HSE06+SOC predicts that the Mg₀.₂₅Cd₀.₇₅S/Ge₀.₉₃₇₅Si₀.₀₆₂₅ heterojunction on a (110) MgS₀.₉₃₇₅Te₀.₀₆₂₅ substrate has a hole barrier from the first layer into the second of -2.066 eV, a calculated first layer's gap of 2.575 eV and a calculated second layer's gap of 0.583 eV.